When an In atom (bonded to 5 O and 1 H; to 6 O without the defect; 1.96 Å from the defect) at an O vacancy holding two H (charge +2; as one H on metal and a hydroxyl; the missing O was bonded to 2 In and 1 Zn; nearest metals In at 2.1 Å, Zn at 2.1 Å, In at 2.2 Å, Ga at 2.9 Å and Zn at 3.4 Å) in non-crystalline InGaZnO4 formed by cooling at 3 kelvin per picosecond is calculated with LAK on r2SCAN geometries (remark: such values missed their lab check, which had only other elements; a learned potential made the glass; the sign means little, as η is near 1), the quadrupole coupling C_Q of ¹¹⁵In is 176 MHz.